Computed values

We ran PET-OMat-S (machine-learned potential) on Sc₂PdPt₃Zn₃ (#8) and found that its GH is 45.26 GPa, its Young's modulus E in the Hill approximation is 122.0 GPa, its largest normal-mode wavenumber at the simulation cell's Brillouin-zone center is 250.7 cm-1, its alloy formation enthalpy from the C2/m parent compounds Sc₂Pt₄Zn₃ and Sc₂Pd₄Zn₃ is -5.483 meV/atom, its Poisson's ratio νH in the Hill approximation is 0.347 and its speed of sound (longitudinal, polycrystalline) is 4.139 km s⁻¹.